DFT results

[r2SCAN+rVV10] α-AlF3(01-12) with one added AlF3 unit, reaction AlCl2* + F* + SiCl4(g) → AlCl3* + SiFCl3(g) at the added Al atom (originally bonded to 5 F), 1.92 nm² cell (remark: not checked against measurements; a state may be metastable): reaction energy of the ligand's uptake = -0.02 eV
[RPBE//r2SCAN+rVV10] pristine amorphous Al₂O₃ surface, reaction AlCl3(py)* + pyridine(g) → AlCl3(py)2* (py = pyridine) at a top Al atom (originally bonded to 3 O), 1.11 nm² cell (remark: not checked against measurements; a state may be metastable; crowded by its periodic images; one patch of a glass that a learned potential made): reaction energy of the ligand's uptake = 0.47 eV
[HSE06-D3(BJ)//r2SCAN+rVV10] ZrO₂(-111) (monoclinic, fluorinated surface, 18.0 F/nm²), reaction Zr(hfac)2* + F* + Hhfac(g) → Zr(hfac)3* + HF(g) at a top Zr atom (originally bonded to already come out onto the surface, 6.4 Å from its site, and has 6 F), in a rebuilt form of the surface, 1.33 nm² cell (remark: not checked against measurements; crowded by its periodic images; the surface has many rebuilt forms, and lower ones may exist; the surface is metastable, as it has a lower form): reaction energy of the ligand's uptake = 0.05 eV
[HSE06-D3(BJ)//r2SCAN+rVV10] alpha-cristobalite SiO₂ (101) surface bearing 4.9 F per square nanometre, reaction Si* + F* + Htfac(g) → Si(tfac)* + HF(g) (tfac = trifluoroacetylacetonate) at a top Si atom (originally bonded to 3 O and 1 F), 1.63 nm² cell (remark: not checked against measurements): reaction energy of the ligand's uptake = 0.61 eV
[rev-vdW-DF2//r2SCAN+rVV10] Co(0001) carrying one adatom, reaction Co* + Hacac(g) → Co(acac)* + 0.5 H2(g) at the added Co atom (originally bonded to 3 Co), 1.31 nm² cell (remark: not checked against measurements; a state may be metastable): reaction energy of the ligand's uptake = -1.34 eV
[r2SCAN+rVV10] LaF3(0001), reaction LaBr* + F* + HBr(g) → LaBr2* + HF(g) at a top La atom (originally bonded to 9 F), 1.33 nm² cell (remark: not checked against measurements): reaction energy of the ligand's uptake = -0.21 eV
[HSE06-D3(BJ)//r2SCAN+rVV10] (111)-oriented bixbyite In₂O₃ with a clean surface, reaction In(Me2amd)2* + H(Me2amd)(g) → In(Me2amd)3* + H* (on O) (Me2amd = N,N'-dimethylacetamidinate) at a top In atom (originally bonded to 5 O), 1.78 nm² cell (remark: not checked against measurements; a state may be metastable): reaction energy of the ligand's uptake = -1.38 eV
[RPBE//r2SCAN+rVV10] bare amorphous HfO2, reaction Hf(CH3COO)3* + CH3COOH(g) → Hf(CH3COO)4* + H* (on O) at a top Hf atom (originally bonded to 5 O), 1.19 nm² cell (remark: not checked against measurements; a state may be metastable; crowded by its periodic images; one patch of a glass that a learned potential made): reaction energy of the ligand's uptake = -0.43 eV
[HSE06-D3(BJ)//r2SCAN+rVV10] δ-ZnCl2(100), reaction Zn(acac)* + Cl* + Hacac(g) → Zn(acac)2* + HCl(g) at a top Zn atom (originally bonded to 4 Cl), 1.82 nm² cell (remark: not checked against measurements): reaction energy of the ligand's uptake = 0.75 eV
[r2SCAN+rVV10] amorphous HfF4, reaction Hf* + PMe3(g) → Hf(PMe3)* at a top Hf atom (originally bonded to 6 F), 1.39 nm² cell (remark: not checked against measurements; one site of one small amorphous model): reaction energy of the ligand's uptake = -1.62 eV
[r2SCAN+rVV10] Ir(111) carrying one adatom, reaction Ir(hfac)* + Hhfac(g) → Ir(hfac)2* + 0.5 H2(g) at the added Ir atom (originally bonded to 3 Ir), 1.59 nm² cell (remark: not checked against measurements): reaction energy of the ligand's uptake = -2.28 eV
[RPBE//r2SCAN+rVV10] (-111) crystal plane of beta-phase ZrF₄, as a surface, reaction Zr* + F* + Hacac(g) → Zr(acac)* + HF(g) at a top Zr atom (originally bonded to 6 F), 1.80 nm² cell (remark: not checked against measurements): reaction energy of the ligand's uptake = 0.26 eV
[rev-vdW-DF2//r2SCAN+rVV10] amorphous HfOF₂, reaction Hf* + F* + SiBr4(g) → HfBr* + SiFBr3(g) at a top Hf atom (originally bonded to 6 F), 1.39 nm² cell (remark: not checked against measurements; one site of one small amorphous model): reaction energy of the ligand's uptake = -0.19 eV
[rev-vdW-DF2//r2SCAN+rVV10] fivefold-coordinated site on GaF₃(01-12), reaction Ga(hfac)* + F* + Hhfac(g) → Ga(hfac)2* + HF(g) at a top Ga atom (originally bonded to 5 F), 2.01 nm² cell (remark: not checked against measurements; a state may be metastable): reaction energy of the ligand's uptake = 0.87 eV
[RPBE//r2SCAN+rVV10] (100) crystal plane of beta-phase ZrF₄, as a surface, reaction ZrH3* + F* + SiH4(g) → ZrH4* + SiH3F(g) at a top Zr atom (originally bonded to 6 F), 1.54 nm² cell (remark: not checked against measurements): reaction energy of the ligand's uptake = 1.06 eV
[ωB97M-V//r2SCAN+rVV10] bare β-Ga2O3(010), reaction GaCl3(py)* + pyridine(g) → GaCl3(py)2* (py = pyridine) at a top Ga atom (originally bonded to 3 O), 1.37 nm² cell (remark: not checked against measurements; a state may be metastable; crowded by its periodic images; the surface is metastable, as it has a lower form): reaction energy of the ligand's uptake = -0.61 eV
[rev-vdW-DF2//r2SCAN+rVV10] fluorinated wurtzite ZnO(10-10) with 11.9 F/nm², reaction Zn(CO)* + CO(g) → Zn(CO)2* at a top Zn atom (originally bonded to 4 F and 1 O), 1.34 nm² cell (remark: not checked against measurements; a state may be metastable; the surface is metastable, as it has a lower form): reaction energy of the ligand's uptake = -0.35 eV